Computed values

α-cristobalite SiO2(101) with 4.9 single silanols per nm², loss peak (mostly the O-H stretch of OH bonded to Sn; the lower in wavenumber of 2 such) in the infrared difference spectrum (after less before, reacting groups only, field normal to the surface, 20 cm-1 line width) of the step Sn-O-H* + HfCl4 → Sn-O-HfCl3* + HCl (earlier: SnCl4 binds at O-H and loses Cl as HCl, then H2O replaces the grafted group's Cl with OH, releasing HCl (three times)), 1.6 nm² cell by r2SCAN+rVV10 (remark: such values missed their lab check in r2SCAN+rVV10; the product may have lower forms) -> harmonic vibrational frequency 3758 cm^-1